Simulation summary

galena (PbS) (Fm-3m), started as rocksalt by PBE → energy of formation -0.6 eV per atom [observed: formation enthalpy -98.6 kJ/mol (B1, 298.15 K)]
SiGe₇ (I-42m, no. 121) by MACE-MPA-0 (machine-learned potential) → volume 23 Å³ per atom
Cs2CuAlI6 (Fm-3m) by r2SCAN+SOC (remark: doubtful: it includes the strain energy of another functional's geometry) → energy of formation -1.1 eV per atom
ScPb₂SbO₆ (Imm2, no. 44), (100) in-plane biaxial strain of -1.6% by AM05 → hole mass (harmonic mean over directions) 0.653 m_e